Sn3Se2Te (P-3m1) by DFT-HSE06 (remark: doubtful: the step to a band edge, which was taken from another method's bands, may not hold here) => calculated band gap 0.0 eV
Al1 Mg1 (Imma) by DFT-PBE => density 2.198 g/cm³, mean distance to the nearest neighbour 2.991 Å, lattice constant a 6.109 Å, lattice constant b 8.482 Å, lattice constant c 5.982 Å
Au2 Ge1 S4 Zn1 (I4̄2m), external pressure of 6 GPa by SevenNet-l3i5+D3(BJ) (machine-learned potential) => volume 20 Å³ per atom
ZrTiN2 (P4/mmm), -0.5% uniaxial strain along [001] by DFT (LDA) => density of states within about 0.2 eV of the Fermi level 0.395 states/eV per atom, mean Fermi velocity 7.651 10⁵ m/s
Ge1 Nb2 Si3 W2 (Pmm2) by MS2 => calculated band gap 0.0 eV
Ag1 Al2 Cu1 (Cm), +1.6% axial strain along [001] at fixed cross-section by DFT-PBEsol => density of states within about 0.2 eV of the Fermi level 0.336 states/eV per atom, mean Fermi velocity 9.719 10⁵ m/s
Ba1 Cu1 O3 Sr1 (Imm2), (001)-plane biaxial strain: +1% by DFT-PBE => longest distance from O to its first shell of neighbours 2.071 Å, strain normal to the (001) plane -0.725 %
As2 Mg1 O6 (Cmmm) by MACE-MPA-0 (machine-learned potential) => bulk modulus 146 GPa
anti-NiAs-type niobium nitride by RPBE => density of states within about 0.2 eV of the Fermi level 0.211 states/eV per atom, mean Fermi velocity 4.292 10⁵ m/s, energy relative to the WC type structure 30.00 meV/atom
Hf1 O6 Ru1 Sr2 (P4/mmm), (100)-plane biaxial strain: -2.4% by DFT-PBE => lattice constant c 3.959 Å, density 7.082 g/cm³, mean distance to the nearest neighbour 2.147 Å, shortest distance from Sr to its first shell of neighbours 2.792 Å, longest distance from Sr to its first shell of neighbours 2.920 Å, strain normal to the (100) plane 2.070 %
C1 Si2 Te8 Zr1 (P3m1) by PET-OMAD-S (machine-learned potential) (remark: doubtful: it includes the strain energy of another functional's geometry) => formation energy 0.6 eV per atom
manganese selenide (Cmc2₁), under uniaxial strain of -2% in the [010] direction by DFT-PBEsol => net magnetic moment 0.0 μB per atom